tetragonal Fe2Co(101) surface (space group I4/mmm, no. 139)
functional: r²SCAN
surface energy per unit area: 2.87 J/m^2

LuTe3 (space group P-1), (001) surface
functional: r2SCAN+rVV10
surface energy per unit area: 0.14 J/m^2

orthorhombic NaNi2AlO6(100) surface (space group Pnma, no. 62), no spin
functional: r2SCAN+U+rVV10
surface energy per unit area: 1.26 J/m^2

rhombohedral Ca2SeS(10-14) surface (space group R-3m, no. 166)
functional: r2SCAN+rVV10
surface energy per unit area: 0.59 J/m^2

hexagonal Hf2In(0001) surface (space group P63/mmc, no. 194)
functional: r²SCAN
surface energy per unit area: 1.43 J/m^2

trigonal LaBr2(10-13) surface (space group P-3m1, no. 164)
functional: r2SCAN+D4
remark: perhaps lowered by a distortion
surface energy per unit area: 0.22 J/m^2

monoclinic NaLiMgSiTe4(110) surface (space group Pc, no. 7)
functional: r2SCAN+rVV10
surface energy per unit area: 0.34 J/m^2

orthorhombic Cs3SbS4(100) surface (space group Pnma, no. 62)
functional: r2SCAN+rVV10
surface energy per unit area: 0.31 J/m^2

monoclinic Cu2CdSnSe2S2(100) surface (space group C2, no. 5)
functional: r²SCAN
remark: may be polar
surface energy per unit area: 0.84 J/m^2

AgTi3Se6 (space group P-31m), (11-20) surface
functional: r²SCAN
surface energy per unit area: 0.40 J/m^2

cubic W3Ni2N(100) surface (space group P4132, no. 213), no spin
functional: r²SCAN
surface energy per unit area: 2.95 J/m^2

orthorhombic LuCoGeO5(120) surface (space group Pbam, no. 55), no spin
functional: r²SCAN
remark: perhaps lowered by a distortion
surface energy per unit area: 1.82 J/m^2

Sr3Ca3RhPd2 (space group P-62m), (0001) surface
functional: r2SCAN+rVV10
surface energy per unit area: 0.74 J/m^2

tetragonal Sr2NiO3(001) surface (space group P42/mmc, no. 131), no spin
functional: r²SCAN
surface energy per unit area: 0.69 J/m^2

rock-salt SrO (space group Fm-3m), (100) surface
functional: r²SCAN
surface energy per unit area: 0.62 J/m^2

monoclinic Sr5O2(AsO4)2(10-2) surface (space group P21, no. 4)
functional: r²SCAN
remark: perhaps lowered by a distortion
surface energy per unit area: 0.60 J/m^2

Ba2SrMgTa2O9 (space group P-3m1), (01-11) surface
functional: r²SCAN
surface energy per unit area: 1.19 J/m^2

SrW6O12 (space group R-3), (3-1-21) surface
functional: r²SCAN
remark: perhaps lowered by a distortion
surface energy per unit area: 1.36 J/m^2

TiFeIrAl (space group F-43m), (100) surface, no spin
functional: r²SCAN
remark: may be polar
surface energy per unit area: 3.42 J/m^2

Ti2TaO2N (space group Amm2), (111) surface
functional: GGA-PBEsol
surface energy per unit area: 2.12 J/m^2

cubic Ti6Ga2O(111) surface (space group Fm-3m, no. 225)
functional: r²SCAN
surface energy per unit area: 1.90 J/m^2

orthorhombic MnAl(211) surface (space group Pmma, no. 51)
functional: r²SCAN
surface energy per unit area: 1.63 J/m^2

orthorhombic Cs6Cu3MnTa2Se4S8(013) surface (space group Fddd, no. 70)
functional: r²SCAN
surface energy per unit area: 0.21 J/m^2

InAlF6 (space group Fm-3m), (111) surface
functional: r²SCAN
surface energy per unit area: 0.99 J/m^2